First-principles data

When substitutionally F-doped MgZnO₂ (Pmc21, 3.12% of O sites, 1.3×10²¹ cm⁻³) (ordered alloy, periodic array of neutral dopants, site beside 2 Mg and 2 Zn, at the undoped r2SCAN lattice, site symmetry m, no spin-orbit coupling) is calculated with r2SCAN (remark: not checked against measurements), the calculated band gap of the undoped host is 2.658 eV.